[HSE06] ordered Mo₀.₂₅W₀.₇₅O₂ [No. 221] (remark: doubtful: the cell and its end members may not have kept one structure): mixing energy relative to MoO₂ and WO₂ in the Fm-3m structure = -345.1 meV/atom